Computed values

We ran rev-vdW-DF2 on Zr2TaSe5Te (P1) and found that its mean density of states in a window of roughly ±0.4 eV centred on E_F is 0.373 states/eV per atom.
We ran mBEEF on Ru3PtAl4 (Pmmm) and found that its mean density of states in a window of roughly ±0.4 eV centred on E_F is 0.489 states/eV per atom.
When the (11-20) surface of CoCuIn3 (P3m1) (4.4 Å film) is calculated with vdW-DF3-opt1 (remark: doubtful), the mean density of states in a window of roughly ±0.2 eV centred on E_F is 0.746 states/eV per atom.
When a neutral Se vacancy (site 1 of 2) in Sr5SSe4 (I4/mmm) (30-atom supercell) is calculated with DFT-PBEsol (remark: doubtful), the total magnetization of the cell is 0.162 μ_B and the maximum local spin moment is 0.006 μ_B.
When a Ge-on-Ga substitution in GaCo2Ir2Mn2Si (P-4m2) (1 of 4 replaced) is calculated with r2SCAN+rVV10, the mean density of states in a window of roughly ±0.4 eV centred on E_F is 0.342 states/eV per atom, the spin polarisation near the Fermi level is 65.29 %, the total magnetization of the cell is 37.33 μ_B and the maximum local spin moment is 3.519 μ_B.
We ran DFT-HSE06 on a N-on-O substitution (4-fold site) in clinopyroxene MnNaGe2O6 (doped with 4.17% nitrogen) and found that its calculated width of the largest electronic gap close to E_F is 2.433 eV, its calculated E_LUMO − E_HOMO is 2.433 eV, its total magnetization of the cell is 15 μ_B and its maximum local spin moment is 3.549 μ_B.
We ran r2SCAN0 on a neutral O vacancy (site 2 of 8) in TiHfSi2O8 (Cm) (36-atom supercell) and found that its calculated width of the largest electronic gap close to E_F is 2.761 eV, its calculated E_LUMO − E_HOMO is 2.062 eV, its total magnetization of the cell is 0.000 μ_B and its maximum local spin moment is 0.621 μ_B.
When BiSb3O2S4 (Cm) is calculated with GW (G0W0 from r2SCAN), the E_onset (α = 10 μm⁻¹) is 2.375 eV, the reflectivity at 589 nm is 33.29 %, the n(589 nm) is 3.711, the extinction coefficient at 589 nm is 0.240, the n(193 nm) is 1.529 and the extinction coefficient at 193 nm is 2.187.
We ran DFT-HSE06 on SrAgZnSi2 (I-4m2) and found that its calculated energy band gap is 0.0 eV.
When the (100) surface of LaGe (Cmcm) (11.3 Å film) is calculated with DFT-HSE06, the mean density of states in a window of roughly ±0.2 eV centred on E_F is 0.597 states/eV per atom.
When a neutral Pd vacancy (site 4 of 5) in Pd14MnMg (P4/mmm) (32-atom supercell) is calculated with OFR2, the mean density of states in a window of roughly ±0.4 eV centred on E_F is 1.235 states/eV per atom, the spin polarisation near the Fermi level is 1.78 % and the maximum local spin moment is 4.048 μ_B.
When Mg2IrAl3 (R-3m) is calculated with DFT-r2SCAN, the lattice parameter a is 5.257 Å and the c-axis lattice parameter is 12.48 Å.
We ran PBEsol0 on Rb2GeCl4Br2 (I4/mmm) and found that its calculated E_LUMO − E_HOMO is 3.282 eV.
We ran HISS on the (110) surface of Nb8Au (I4/mmm) (13.7 Å film) and found that its mean density of states in a window of roughly ±0.2 eV centred on E_F is 0.778 states/eV per atom.
We ran DFT-HSE06 on Y2CaAs2 (100) (P4/mbm) (7.8 Å thick film) and found that its calculated smallest direct gap is 0.353 eV.
When a neutral Cd vacancy (next to 3 Se and 1 Te) in Cd4MgSe2Te3 (Cm) (30-atom supercell) is calculated with DFT-r2SCAN, the mean radial shift ⟨Δr⟩ of the defect's first neighbours (negative if inward) is -0.044 Å and the largest displacement magnitude among host-lattice atoms is 0.165 Å.
We ran DFT-HSE06 on SrHOBr (010) (C2/m) (10.6 Å thick film) and found that its E_vac − E_CBM is 1.4 eV.
We ran DFT-HSE06 on Zn substituting for Hg in Cd5HgSeTe5 (P3m1) (1 in 4) and found that its substitution energy is -0.6 eV.
We ran AM05 on full-Heusler SnCo2Mn and found that its mean density of states in a window of roughly ±0.4 eV centred on E_F is 0.479 states/eV per atom, its spin polarisation near the Fermi level is 38.33 % and its maximum local spin moment is 3.116 μ_B. As measured, it has an ordered moment of 3.6 μB (L2_1, for Mn).
When a neutral Al vacancy (next to 6 Al, 2 Co, 4 Ni and 2 Ru) in Al6Ni2CoRu3 (Amm2) (24 atoms per supercell, pure elements as reference) is calculated with PET-OMat-S (machine-learned potential), the defect formation enthalpy ΔH_f is 3.5 eV.
When Rh6ZrSc (P4/mmm) is calculated with DFT-r2SCAN, the mean density of states in a window of roughly ±0.4 eV centred on E_F is 0.856 states/eV per atom.
We ran DFT-HSE06 on a neutral Zn vacancy (site 1 of 2) in Cd3Hg3Zn2Se8 (Cmm2) (32-atom cell, from the pure elements) (remark: doubtful: it includes the strain energy of another functional's geometry) and found that its defect formation enthalpy ΔH_f is 4.1 eV.
When Zn4CdS3Te2 (100) (Imm2) (8.1 Å thick film) is calculated with r2SCAN+D3(BJ)-ATM, the E_vac − E_VBM is 5.5 eV.
We ran DFT-r2SCAN on an As-on-O substitution (site 3 of 3) in Sn2PO4Cl (Ama2) (1 of 24 replaced) and found that its total magnetization of the cell is 1 μ_B and its maximum local spin moment is 0.306 μ_B.
When a neutral Ta-on-Mo antisite (site 2 of 2) in VMo2TaS8 (P3m1) (36-atom cell) is calculated with r2SCAN+D3(BJ), the maximum local spin moment is 0.984 μ_B.
When Pd2MgAs (001) (Pnma) (5.6 Å thick film) is calculated with DFT-PBEsol, the specific surface energy is 1.1 J/m2.
We ran DFT-r2SCAN on the (001) surface of CuMnBiSe3 (P21/m) (16.5 Å film) (remark: not the ground state) and found that its specific surface energy is 0.5 J/m2.
We ran r2SCAN+D3(BJ) on neutral antisite Nb on the Ti sublattice in Nb2Ti2C3 (P-1) (28-atom supercell) and found that its mean density of states in a window of roughly ±0.4 eV centred on E_F is 0.366 states/eV per atom.
When GaCo2Ir (110) (F-43m) (6.2 Å thick film) is calculated with DFT-HSE06, the net magnetization is 1.1 μ_B/atom.
When an As-on-N substitution (site 3 of 3) in ZrHf3N3 (R3m) (1 of 12 replaced) is calculated with WC, the mean density of states in a window of roughly ±0.4 eV centred on E_F is 0.436 states/eV per atom.
When a neutral Al vacancy (6-fold site) in Ti6Al7 (R-3m) (52-atom cell, Ti-rich) is calculated with DFT-HSE06 (remark: doubtful: it includes the strain energy of another functional's geometry), the defect formation enthalpy ΔH_f is 1.2 eV.
We ran DFT-HSE06 on a neutral As vacancy in Ni7HfAs2 (I4/mmm) (50-atom supercell) and found that its mean density of states in a window of roughly ±0.4 eV centred on E_F is 0.292 states/eV per atom.